Task: estimate the DFT-PBEsol result for neutral Al_Ga (site 2 of 3) in In₂Ga₃Al₃N₈ (Cm) (supercell size: 32 atoms, reference: pure elements).
Answer: defect formation enthalpy ΔHf -1.7 eV